Calculations on Ni2Al3 (I4/mmm, No. 139) (uniaxial strain ε = +2.4% along [100]) with AM05 yield a density of states within about 0.2 eV of the Fermi level of 0.267 states/eV per atom. With r²SCAN+rVV10, we obtain for MnTaSe3 (P2_1/m, No. 11) (remark: doubtful: it relaxed to a cell whose proportions differ from the given one's by over 8%) a density of states within about 0.2 eV of the Fermi level of 0.488 states/eV per atom and a largest spin moment on one atom of 4.186 μB. With r2SCAN, we obtain for CdPt5Pd2 (I4/mmm, No. 139) (applied [001]–[100] shear of +5.4%) a density of states within about 0.2 eV of the Fermi level of 1.068 states/eV per atom and a shear stress of 4.210 GPa. Calculations on ordered W0.5Mo0.5Pt (Cmmm, No. 65) with HSE06 yield a density of states within about 0.2 eV of the Fermi level of 0.562 states/eV per atom and a mean Fermi velocity of 5.370 10⁵ m/s. Calculations on HfPt2Se5Te (P3m1, No. 156) ((0001) in-plane biaxial strain of -1.5%) with HSE12s+SOC yield a density of states within about 0.2 eV of the Fermi level of 0.075 states/eV per atom. With r2SCAN, we obtain for HfIr5Sn4 (P4/mmm, No. 123) (same cell size and shape as HfIr5Al4) a density of states within about 0.2 eV of the Fermi level of 0.741 states/eV per atom. With PBEsol, we obtain for TaNbSi3C5 (P3m1, No. 156) (+2% strain along [1-100], no Poisson relaxation) a density of states within about 0.2 eV of the Fermi level of 0.333 states/eV per atom, an energy relative to the unstrained cell of 5.639 meV/atom and a uniaxial stress, positive in tension of 7.728 GPa. With r2SCAN, we obtain for CaLaAlSn (Amm2, No. 38) (same cell size and shape as CaLaGaSn) a density of states within about 0.2 eV of the Fermi level of 0.485 states/eV per atom, a mean Fermi velocity of 3.287 10⁵ m/s, a shear modulus (Hill average) of 30.66 GPa, a Young's modulus (Hill average) of 77.51 GPa, a Poisson's ratio (Hill average) of 0.264 and a longitudinal speed of sound in a polycrystal of 4.570 km/s. With r2SCAN, we obtain for TlCuO2 (P6_3/mmc, No. 194) a density of states within about 0.2 eV of the Fermi level of 0.490 states/eV per atom. Calculations on PdPtSi2 (P4mm) (+1% uniaxial strain along [100]) with PBEsol yield a density of states within about 0.2 eV of the Fermi level of 0.188 states/eV per atom, a mean Fermi velocity of 7.351 10⁵ m/s, an energy relative to the unstrained cell of 0.488 meV/atom and a uniaxial stress, positive in tension of 1.033 GPa. Calculations on RuRh2Al3 (P4/mmm, No. 123) with HLE17 yield a density of states within about 0.2 eV of the Fermi level of 0.255 states/eV per atom. With r²SCAN+SOC, we obtain for Zn2RhAl3 (R-3m, No. 166) (at 10 GPa) a density of states within about 0.2 eV of the Fermi level of 0.252 states/eV per atom.